We ran r2SCAN0 on AgAuHg2Te2I2 [Pmc2_1, #26] (remark: doubtful: it includes the strain energy of another functional's geometry) and found that its energy of mixing from AgHgTeI and AuHgTeI in the Pmma structure is -3.918 meV/atom.